Calculated properties

Compound; Symmetry; Method; Film's extinction coefficient k at 193 nm; Film's refractive index n at 193 nm
BaPb(BO3)2; No. 148; r2SCAN with the gap of HSE06, with independent particles; 0.57; 1.73